{"formula": "NaBaMoN3", "sg": "C2/c, monoclinic", "xc": "r2SCAN shifted to the HSE06 gap", "calculated onset above band gap [eV]": 0.00, "onset of direct absorption at 10 per μm [eV]": 2.45, "efficiency of an ideal solar cell 0.5 μm thick by direct absorption [%]": 21.1}
{"formula": "CsAgFe2Br8", "sg": "P-3, trigonal", "xc": "r2SCAN+U+rVV10 shifted to the HSE06 gap", "calculated onset above band gap [eV]": 0.00, "onset of direct absorption at 10 per μm [eV]": 2.60, "direct absorption at 589 nm [per μm]": 0.00, "efficiency of an ideal solar cell 0.5 μm thick by direct absorption [%]": 12.4}